## aminated m-HfO$_2$(001) slab carrying bridge-bonded NH$_2$ (3.8 nm⁻²) and bridge-bonded OH (3.8 nm⁻²), reaction O-H* + Ru(tmm)(CO)3 → O-Ru(CO)3(tmm·H)* (Ru(tmm)(CO)3 = tricarbonyl(trimethylenemethane)ruthenium), 1.06 nm² cell, gas at 10 Pa
transition-state theory on rev-vdW-DF2//r²SCAN+rVV10 results
remark: this method missed its lab check on sticking probabilities; a lower path may exist; a lower, reacted state exists; crowded by its periodic images; the slab has a lower form; with estimated vibrations
log₁₀ of the net reaction rate per surface site (s⁻¹) at 150 °C, side reactions ignored: -24.4
log₁₀ of the net reaction rate per surface site (s⁻¹) at 250 °C, side reactions ignored: -19.7
log₁₀ of the net reaction rate per surface site (s⁻¹) at 350 °C, side reactions ignored: -16.5
log₁₀ of the net reaction rate per surface site (s⁻¹) at 450 °C, side reactions ignored: -14.1